First-principles data

When triclinic Al$_2$GaCa$_3$KGe$_3$O$_{14}$ (P1, no. 1) is calculated with the Bethe-Salpeter equation (on r2SCAN's bands, from G0W0's gap), the computed optical gap (first bright exciton, based on the G₀W₀ band gap) is 5.86 eV.
We ran DFT (LDA) on Zr3RuRhPtIn3 (P-6) and found that its density is 10.39 g/cm^3, its energy above the convex hull of competing phases is 7 meV/atom and its density of states at the Fermi energy is 0.64 per eV per atom.